Simulation summary

DD-r2SCANH gives orthorhombic PON (#63) a DD-r2SCANH minimum direct gap minus fundamental gap of 0.70 eV.
DD-r2SCANH with spin-orbit coupling gives Sc2Zr2O7 (Amm2) a DD-r2SCANH minimum direct gap minus fundamental gap of 0.22 eV.
DD-r2SCANH with spin-orbit coupling gives LiGaI4 (P21/c) a DD-r2SCANH minimum direct gap minus fundamental gap of 0.11 eV.
DD-r2SCANH with spin-orbit coupling gives orthorhombic Ag₂GeO₃ (#36) a DD-r2SCANH minimum direct gap minus fundamental gap of 0.38 eV.
DD-r2SCANH gives Al2O3 (Pbcn) a DD-r2SCANH minimum direct gap minus fundamental gap of 0.00 eV.
DD-r2SCANH predicts that layered hexagonal AlN has a DD-r2SCANH minimum direct gap minus fundamental gap of 0.00 eV.
DD-r2SCANH with spin-orbit coupling predicts that monoclinic SiAs₉ (#12) has a DD-r2SCANH minimum direct gap minus fundamental gap of 0.05 eV.
DD-r2SCANH with spin-orbit coupling gives tetragonal ZnAl₂Se₄ (#98) a DD-r2SCANH minimum direct gap minus fundamental gap of 0.18 eV.
DD-r2SCANH gives monoclinic V₂O₅ (#8) a DD-r2SCANH minimum direct gap minus fundamental gap of 0.28 eV.
DD-r2SCANH with spin-orbit coupling predicts that tetragonal KTlBr₄ (#88) has a DD-r2SCANH minimum direct gap minus fundamental gap of 0.00 eV.
DD-r2SCANH with spin-orbit coupling predicts that rock-salt SrO (#225) has a DD-r2SCANH minimum direct gap minus fundamental gap of 0.08 eV.